Simulation summary

| crystal | system | functional | calculated bandgap energy [eV] |
|---|---|---|---|
| WS2 | sheet | r2SCAN | 1.9 |